DFT results

## Cu2ZnBr4 [I-42m]
GGA-PBEsol results
frequency of the lowest Γ-point optical mode (negative values denote imaginary frequencies): 51.59 1/cm

## ordered AlGeSe1.5S0.5 [Fmm2]
HISS results
calculated band-gap energy: 0.0 eV

## Na5CuO4 [C2/m]
evGW@r2SCAN results
calculated band-gap energy: 3.8 eV

## AuSi2P3 [Imm2]
MACE-MPA-0 (machine-learned potential) results
mean atomic volume: 19 Å^3/atom

## Tl2HfBr6 [C2/m]
r²SCAN results
average high-frequency dielectric constant: 4.069
zero-frequency electronic refractive index (directional average): 2.017

## NbMo3 [P4/mmm]
PET-OMAD-S (machine-learned potential) results
K0: 233 GPa

## ordered Cs0.25Rb0.75Te [Pm]
r²SCAN results
electron effective mass: 0.96 m₀

## TlRbHgTe [F-43m]
WC results
calculated band-gap energy: 1.2 eV